Computed values

When Cu substituting for Al at the Σ7 (321)[-111] symmetric tilt grain boundary in CsCl-type NiAl (substituting for Al 0.6 Å from the boundary plane, one solute atom per 0.92 nm²) is calculated with DFT (r2SCAN) (remark: not checked against measurements), the segregation energy E_seg (zero: solute substituting in bulk NiAl, negative: bound) is -0.12 eV.